Relaxed structures from a DFT study of S on C's site at the C core of the 30° Shockley partial in SiC (F-43m)

They can include metastable forms and reference structures, such as a clean host or a free molecule. Learned potentials proposed many of the starting structures, and made any amorphous part.

The defect in the dipole's cell (C287SSi288, charge +1, net moment 1 μB), relaxed in r2SCAN:
576
Lattice="16.4965 -15.1155 0.7512 15.6266 15.1155 -0.6638 0 0 12.3218" pbc="T T T"
C 9.61 7.228 -0.265
Si 20.344 5.342 -0.167
C 20.324 7.222 -0.173
Si 11.41 7.853 -0.183
Si 22.093 7.852 -0.231
C 11.424 9.747 -0.164
Si 13.292 2.825 -0.086
Si 18.623 2.828 -0.077
C 13.232 4.709 -0.136
C 18.576 4.712 -0.122
Si 15.013 5.335 -0.117
C 14.99 7.222 -0.129
Si 16.769 7.844 -0.127
C 16.769 9.731 -0.105
Si 18.542 10.346 -0.128
Si 13.219 10.368 -0.106
C 18.556 12.233 -0.079
Si 11.676 0.298 0.046
Si 16.94 0.311 0.035
C 16.859 2.196 -0.05
C 13.266 12.26 -0.037
Si 15.061 12.894 -0.021
C 9.973 -0.361 0.12
Si 9.996 -2.257 0.226
Si 20.633 -2.188 0.182
C 22.519 -5.334 0.323
C 8.279 -3.007 0.344
C 24.321 -2.762 0.337
C 6.465 -5.396 0.448
Si 8.258 -4.83 0.357
Si 24.315 -4.682 0.392
Si 4.688 -2.287 0.513
C 4.702 -0.382 0.602
Si 26.148 -2.175 0.655
Si 3.019 0.299 0.722
Si 4.898 2.907 0.742
C 31.68 -0.322 0.84
Si 29.921 0.316 0.894
C 3.188 2.201 0.889
C 26.303 -0.287 0.955
C 5.084 4.729 1.044
Si 26.521 2.893 1.136
C 7.383 -0.531 1.23
C 26.544 4.765 1.168
Si 6.911 5.329 1.188
Si 8.712 7.878 1.246
C 8.823 2.148 1.331
C 24.751 2.346 1.257
C 10.541 4.708 1.336
Si 22.996 5.384 1.286
C 22.985 7.253 1.293
Si 10.617 2.819 1.389
Si 21.274 2.843 1.402
C 15.91 4.71 1.431
C 21.238 4.727 1.365
Si 12.332 5.341 1.387
Si 17.683 5.337 1.419
C 12.311 7.228 1.371
C 17.661 7.222 1.408
Si 19.435 7.843 1.378
Si 14.099 7.852 1.409
C 14.108 9.742 1.434
C 19.431 9.728 1.396
Si 15.891 10.365 1.447
C 23.088 -0.311 1.493
C 14.191 2.195 1.479
C 19.519 2.204 1.468
Si 15.961 2.826 1.478
C 15.932 12.259 1.507
Si 17.713 12.884 1.491
C 12.527 -0.325 1.624
C 17.846 -0.318 1.587
Si 9.012 0.26 1.583
Si 14.286 0.311 1.588
Si 19.602 0.319 1.554
Si 24.726 0.527 1.593
C 14.396 -12.904 1.691
Si 16.172 -12.269 1.668
C 16.225 -10.382 1.728
Si 18.004 -9.747 1.736
Si 16.218 -4.717 1.74
C 16.173 -2.833 1.691
Si 12.613 -2.21 1.708
Si 17.943 -2.201 1.687
Si 12.687 -9.736 1.777
C 12.689 -7.856 1.795
C 18.028 -7.862 1.764
Si 14.462 -7.229 1.764
Si 19.812 -7.229 1.801
C 14.445 -5.347 1.753
C 19.809 -5.345 1.784
Si 10.89 -4.737 1.815
Si 21.596 -4.71 1.833
C 10.855 -2.852 1.78
C 21.557 -2.824 1.767
Si 7.381 -2.348 1.829
Si 23.333 -2.159 1.788
C 23.415 -7.889 1.926
Si 9.137 -7.253 1.894
C 9.126 -5.382 1.905
C 25.22 -5.331 1.969
Si 5.577 -4.779 2.003
C 5.588 -2.891 2.025
Si 5.756 -0.029 2.046
Si 27.027 -4.726 2.116
C 27.065 -2.834 2.19
Si 28.881 -2.217 2.263
C 2.187 -0.325 2.269
Si 0.431 0.314 2.322
C 29.028 -0.323 2.414
Si 27.293 0.322 2.504
S 6.024 2.144 2.506
C 27.376 2.224 2.645
Si 25.66 5.384 2.73
Si 23.89 2.946 2.825
C 7.844 4.695 2.787
C 23.878 4.799 2.814
C 9.619 7.243 2.817
Si 22.096 7.861 2.85
C 22.165 2.223 2.943
Si 8.159 2.859 2.872
C 13.232 4.709 2.947
Si 20.346 5.345 2.914
Si 9.655 5.353 2.854
C 20.327 7.228 2.907
Si 11.418 7.864 2.899
C 11.424 9.755 2.917
Si 22.224 0.33 3.044
C 11.505 2.187 2.984
C 16.862 2.197 3.03
Si 13.291 2.822 3.002
Si 18.624 2.83 3.003
C 18.579 4.714 2.958
Si 15.015 5.336 2.965
C 14.993 7.224 2.952
Si 16.773 7.847 2.954
C 16.778 9.738 2.976
Si 13.219 10.372 2.977
Si 18.555 10.354 2.955
C 13.259 12.264 3.047
C 18.593 12.251 3.004
C 15.194 -0.32 3.133
C 20.487 -0.311 3.122
Si 11.602 0.304 3.142
Si 16.95 0.312 3.114
Si 15.053 12.895 3.063
C 17.054 -12.904 3.198
Si 18.833 -12.263 3.21
C 13.512 -2.839 3.247
Si 15.275 -2.205 3.219
C 9.794 -0.341 3.223
Si 13.522 -12.265 3.251
C 13.564 -10.376 3.301
C 18.899 -10.382 3.28
Si 15.34 -9.746 3.279
Si 20.684 -9.749 3.336
C 15.352 -7.86 3.3
Si 11.802 -7.236 3.348
Si 17.131 -7.23 3.301
C 11.786 -5.357 3.34
C 17.119 -5.345 3.289
Si 13.554 -4.723 3.294
Si 18.9 -4.716 3.306
C 18.854 -2.832 3.252
Si 9.953 -2.223 3.315
Si 20.629 -2.194 3.268
C 10.032 -7.867 3.408
C 20.719 -7.864 3.356
Si 22.517 -7.237 3.437
C 22.521 -5.332 3.402
C 8.184 -2.823 3.448
C 24.331 -2.752 3.413
C 6.457 -5.375 3.53
Si 8.222 -4.747 3.451
Si 24.319 -4.677 3.471
Si 4.753 -2.282 3.631
Si 26.178 -2.187 3.732
C 4.939 -0.374 3.706
Si 3.13 0.294 3.803
C 31.653 -0.323 3.926
C 26.419 -0.319 4.047
Si 29.9 0.317 3.985
Si 24.773 0.526 3.957
C 3.237 2.202 3.998
C 5.097 4.745 4.146
Si 26.535 2.901 4.221
C 26.55 4.77 4.249
C 24.781 2.34 4.342
Si 4.945 2.914 4.273
Si 6.92 5.338 4.291
Si 8.714 7.882 4.331
C 10.541 4.706 4.426
C 21.237 4.728 4.446
Si 22.994 5.388 4.372
C 22.984 7.256 4.373
C 8.821 2.143 4.478
C 19.515 2.204 4.549
Si 10.622 2.816 4.51
Si 21.27 2.845 4.486
C 15.912 4.711 4.512
Si 12.334 5.341 4.474
Si 17.685 5.337 4.499
C 12.312 7.229 4.451
C 17.662 7.222 4.489
Si 19.435 7.843 4.46
Si 14.1 7.852 4.489
C 14.109 9.742 4.513
C 19.43 9.726 4.481
Si 15.893 10.366 4.527
C 23.198 -0.274 4.599
Si 19.591 0.32 4.644
C 14.195 2.196 4.561
Si 15.964 2.826 4.559
C 15.934 12.259 4.582
Si 17.715 12.889 4.567
C 12.537 -0.327 4.674
C 17.839 -0.318 4.672
Si 14.292 0.311 4.651
C 14.39 -12.903 4.772
Si 16.167 -12.267 4.751
C 16.224 -10.38 4.809
Si 18.003 -9.743 4.824
C 18.029 -7.859 4.845
Si 14.462 -7.228 4.846
C 14.445 -5.346 4.836
Si 16.218 -4.717 4.822
C 10.858 -2.857 4.837
C 16.172 -2.833 4.774
C 21.574 -2.81 4.846
Si 12.615 -2.213 4.776
Si 17.94 -2.201 4.77
Si 8.953 0.256 4.835
Si 12.69 -9.733 4.859
C 12.691 -7.854 4.878
Si 19.814 -7.226 4.883
C 19.813 -5.34 4.863
Si 10.891 -4.739 4.882
Si 21.603 -4.702 4.913
Si 23.363 -2.141 4.876
C 23.418 -7.882 5.005
Si 9.137 -7.253 4.956
C 9.128 -5.384 4.953
C 25.22 -5.328 5.05
Si 5.576 -4.779 5.1
C 5.581 -2.907 5.149
Si 7.342 -2.301 5.096
Si 27.026 -4.725 5.201
C 27.061 -2.834 5.284
C 2.199 -0.325 5.316
Si 28.875 -2.211 5.352
Si 0.44 0.313 5.38
Si 5.724 0.282 5.367
C 29.004 -0.316 5.517
Si 27.247 0.335 5.604
C 5.964 2.181 5.63
C 7.349 -0.483 5.673
C 27.375 2.229 5.731
Si 25.655 5.386 5.81
Si 7.825 2.779 5.908
Si 23.895 2.904 5.894
C 7.816 4.68 5.863
C 23.881 4.777 5.889
Si 9.624 5.332 5.937
C 9.612 7.233 5.896
Si 22.095 7.854 5.931
C 22.162 2.224 6.017
C 13.236 4.712 6.029
C 18.577 4.713 6.04
Si 15.016 5.338 6.046
Si 20.345 5.343 5.995
C 14.993 7.225 6.033
C 20.325 7.224 5.988
Si 16.772 7.848 6.035
Si 11.412 7.856 5.979
C 11.425 9.749 5.997
Si 18.549 10.356 6.036
Si 22.258 0.342 6.106
C 11.528 2.187 6.071
C 16.86 2.197 6.113
Si 13.3 2.828 6.086
Si 18.623 2.829 6.085
C 16.774 9.736 6.057
Si 13.22 10.37 6.056
C 18.568 12.245 6.086
C 13.267 12.261 6.124
Si 15.062 12.895 6.142
C 15.178 -0.319 6.217
C 20.504 -0.305 6.185
Si 11.684 0.3 6.213
Si 16.941 0.311 6.197
C 17.047 -12.905 6.276
Si 13.521 -12.266 6.335
Si 18.822 -12.267 6.308
C 13.502 -2.835 6.329
C 18.857 -2.829 6.33
Si 15.268 -2.204 6.3
Si 20.633 -2.188 6.343
C 9.984 -0.36 6.285
C 13.564 -10.376 6.383
C 18.899 -10.378 6.36
Si 15.339 -9.746 6.361
Si 20.686 -9.733 6.441
C 15.353 -7.86 6.381
C 20.717 -7.853 6.441
Si 11.797 -7.232 6.429
Si 17.131 -7.23 6.383
C 11.777 -5.35 6.421
C 17.121 -5.345 6.369
Si 13.548 -4.72 6.375
Si 18.902 -4.714 6.386
Si 9.996 -2.254 6.392
C 10.024 -7.854 6.488
Si 22.518 -7.232 6.52
C 22.519 -5.331 6.483
Si 8.256 -4.818 6.524
C 8.276 -2.993 6.516
C 24.321 -2.761 6.498
C 6.466 -5.394 6.611
Si 24.316 -4.679 6.554
Si 4.703 -2.242 6.704
Si 26.148 -2.174 6.816
C 4.733 -0.339 6.807
Si 3.042 0.316 6.9
C 31.68 -0.323 7.001
C 26.302 -0.287 7.115
Si 29.922 0.316 7.056
C 3.231 2.211 7.074
Si 5.05 2.829 7.166
C 5.096 4.719 7.223
Si 26.52 2.893 7.296
C 26.544 4.764 7.328
C 7.371 -0.498 7.415
C 24.75 2.346 7.417
Si 6.906 5.331 7.365
Si 22.997 5.384 7.446
Si 8.711 7.877 7.409
C 8.794 2.148 7.495
C 10.533 4.703 7.5
C 21.239 4.727 7.526
C 12.309 7.226 7.532
C 22.986 7.253 7.453
Si 19.436 7.846 7.539
C 14.193 2.195 7.646
C 19.52 2.204 7.629
Si 10.581 2.815 7.562
Si 15.963 2.826 7.642
Si 21.274 2.843 7.563
C 15.911 4.711 7.593
Si 12.324 5.337 7.551
Si 17.684 5.338 7.58
C 17.662 7.222 7.57
Si 14.097 7.851 7.57
C 14.107 9.741 7.595
C 19.433 9.729 7.557
Si 15.891 10.366 7.608
C 17.847 -0.318 7.748
C 23.088 -0.311 7.654
Si 9.006 0.269 7.739
Si 19.603 0.32 7.715
C 15.931 12.258 7.668
Si 17.714 12.889 7.652
Si 16.168 -12.269 7.834
Si 17.943 -2.201 7.848
C 12.531 -0.326 7.788
Si 14.288 0.31 7.751
Si 24.726 0.528 7.754
C 14.394 -12.903 7.852
C 16.224 -10.38 7.89
Si 12.686 -9.736 7.938
Si 18.003 -9.745 7.906
C 18.027 -7.859 7.926
Si 14.461 -7.229 7.925
C 14.445 -5.346 7.913
C 19.808 -5.34 7.945
Si 16.218 -4.716 7.9
C 10.857 -2.853 7.942
C 16.173 -2.833 7.852
C 21.557 -2.822 7.928
Si 12.614 -2.211 7.87
Si 23.334 -2.158 7.949
C 12.689 -7.856 7.956
Si 19.811 -7.224 7.968
Si 10.89 -4.737 7.976
Si 21.596 -4.708 7.994
Si 7.36 -2.306 7.995
C 23.416 -7.883 8.087
Si 9.137 -7.251 8.054
C 9.127 -5.38 8.065
C 25.22 -5.33 8.13
Si 5.577 -4.771 8.165
C 5.591 -2.894 8.19
Si 27.026 -4.726 8.277
Si 5.798 0.27 8.264
C 27.065 -2.834 8.351
Si 28.88 -2.218 8.423
C 2.185 -0.328 8.429
Si 0.433 0.314 8.482
C 29.027 -0.323 8.574
Si 27.292 0.322 8.664
C 5.992 2.151 8.665
C 27.373 2.224 8.805
C 7.816 4.665 8.937
Si 25.66 5.383 8.89
Si 7.826 2.75 8.957
Si 23.89 2.946 8.986
C 23.878 4.798 8.975
Si 9.615 5.322 9.012
C 9.609 7.227 8.977
Si 22.097 7.86 9.009
C 11.489 2.183 9.141
C 22.165 2.223 9.104
C 13.226 4.706 9.108
C 18.579 4.714 9.119
Si 15.01 5.334 9.125
Si 20.346 5.345 9.074
C 14.991 7.222 9.113
C 20.327 7.227 9.068
Si 16.772 7.847 9.115
Si 11.408 7.854 9.059
C 11.42 9.749 9.078
C 16.778 9.738 9.137
Si 13.215 10.369 9.137
Si 18.557 10.359 9.114
Si 22.224 0.331 9.205
C 16.864 2.197 9.191
Si 13.278 2.819 9.162
Si 18.625 2.829 9.164
C 13.257 12.262 9.207
C 18.598 12.255 9.162
Si 15.05 12.893 9.221
C 15.195 -0.321 9.295
C 20.487 -0.311 9.283
Si 11.594 0.302 9.301
Si 16.95 0.311 9.276
C 17.05 -12.904 9.357
Si 13.519 -12.265 9.411
Si 18.839 -12.269 9.368
C 18.899 -10.38 9.441
Si 15.337 -9.745 9.439
C 17.118 -5.343 9.45
C 13.513 -2.841 9.408
C 18.853 -2.83 9.413
Si 15.275 -2.206 9.38
Si 20.629 -2.193 9.429
C 9.792 -0.343 9.381
C 13.562 -10.375 9.462
Si 20.693 -9.75 9.5
C 15.351 -7.859 9.461
C 20.717 -7.859 9.518
Si 11.802 -7.236 9.509
Si 17.129 -7.228 9.462
C 11.787 -5.358 9.501
Si 13.554 -4.723 9.455
Si 18.899 -4.713 9.467
Si 9.948 -2.222 9.474
C 10.033 -7.868 9.567
Si 22.515 -7.234 9.597
C 22.521 -5.329 9.563
Si 8.221 -4.743 9.607
Si 24.318 -4.677 9.632
C 8.181 -2.821 9.605
C 24.331 -2.751 9.574
C 6.458 -5.38 9.688
Si 4.763 -2.254 9.771
Si 26.178 -2.187 9.894
C 4.941 -0.355 9.859
Si 3.135 0.299 9.954
C 31.648 -0.325 10.084
Si 29.898 0.316 10.145
Si 24.773 0.526 10.118
C 3.249 2.197 10.138
C 26.419 -0.319 10.208
Si 5.058 2.817 10.176
C 5.099 4.712 10.287
Si 26.534 2.901 10.382
C 26.549 4.769 10.41
Si 6.904 5.326 10.429
C 24.78 2.34 10.504
Si 22.994 5.387 10.533
C 22.984 7.255 10.534
Si 8.709 7.876 10.488
C 8.752 2.124 10.595
Si 10.562 2.799 10.644
Si 21.27 2.844 10.647
C 10.522 4.692 10.581
C 21.237 4.728 10.607
Si 12.318 5.33 10.631
C 12.305 7.221 10.611
C 17.66 7.219 10.65
Si 14.095 7.848 10.649
Si 19.433 7.841 10.619
C 19.428 9.722 10.64
C 14.192 2.194 10.717
C 19.516 2.204 10.71
Si 15.962 2.825 10.718
C 15.91 4.709 10.672
Si 17.683 5.336 10.659
C 14.106 9.738 10.673
Si 15.89 10.363 10.685
C 15.93 12.256 10.741
Si 17.711 12.885 10.718
C 12.534 -0.329 10.833
C 17.839 -0.318 10.834
C 23.198 -0.274 10.76
Si 14.289 0.309 10.811
Si 19.591 0.32 10.805
C 14.384 -12.903 10.931
Si 16.16 -12.267 10.904
C 16.172 -2.833 10.935
Si 12.614 -2.214 10.936
Si 17.94 -2.201 10.931
C 16.22 -10.379 10.968
Si 12.689 -9.734 11.02
Si 18 -9.741 10.976
C 12.69 -7.854 11.039
C 18.026 -7.856 11.005
Si 14.462 -7.228 11.007
Si 19.812 -7.222 11.039
C 14.445 -5.346 10.997
C 19.812 -5.336 11.024
Si 10.891 -4.741 11.042
Si 16.218 -4.716 10.983
C 10.858 -2.858 10.995
C 21.574 -2.809 11.008
Si 23.363 -2.141 11.037
Si 8.934 0.258 10.985
Si 9.138 -7.256 11.115
C 9.128 -5.388 11.109
Si 21.602 -4.701 11.074
C 23.415 -7.886 11.164
C 25.218 -5.331 11.211
Si 7.338 -2.313 11.248
Si 5.574 -4.786 11.252
C 5.578 -2.917 11.294
Si 27.024 -4.728 11.362
C 27.06 -2.836 11.445
Si 28.874 -2.212 11.512
C 2.188 -0.328 11.468
Si 0.433 0.312 11.534
Si 5.717 0.272 11.495
C 29.004 -0.317 11.678
C 5.946 2.17 11.736
C 7.337 -0.502 11.833
Si 27.246 0.335 11.765
C 27.375 2.228 11.892
Si 7.809 2.774 12.042
C 7.81 4.673 12.018
Si 25.655 5.386 11.971
Si 23.895 2.904 12.055
C 23.881 4.777 12.051
Si 9.619 5.327 12.091
C 11.517 2.183 12.211
C 22.162 2.224 12.179
C 20.504 -0.305 12.347
Si 22.258 0.342 12.267
C 17.041 -12.906 12.425
Si 18.815 -12.268 12.414
C 15.177 -0.32 12.377
Si 13.521 -12.266 12.495
C 13.564 -10.377 12.544
C 18.895 -10.38 12.511
Si 15.339 -9.746 12.52
C 15.353 -7.86 12.542
Si 17.131 -7.23 12.542
C 17.12 -5.345 12.53
Si 13.548 -4.72 12.536
Si 18.901 -4.714 12.547
C 13.501 -2.836 12.49
C 18.857 -2.829 12.492
Si 15.268 -2.204 12.461
Si 20.684 -9.737 12.551
C 10.024 -7.855 12.649
C 20.716 -7.856 12.593
Si 11.797 -7.232 12.59
C 11.777 -5.35 12.582
Si 22.517 -7.237 12.675
